Simulation summary

With r²SCAN + harmonic transition-state theory, we obtain for O<sub>i</sub> diffusion in vanadium aluminium carbide [P6<sub>3</sub>/mmc] (along the fastest axis, parallel to the (001) plane, H<sub>2</sub>O and H<sub>2</sub> partial pressures of 1 bar each, dilute-solution approximation, compound formation neglected) (remark: not checked against measurements; one saddle of the network is mostly a move of host atoms, with an assumed prefactor; beyond the dilute limit, so only a formal value) a base-10 logarithm of the permeability in atoms per meter per second at 100 °C of 5.1, a base-10 logarithm of the permeability in atoms per meter per second at 400 °C of 11.8 and a base-10 logarithm of the permeability in atoms per meter per second at 800 °C of 15.1.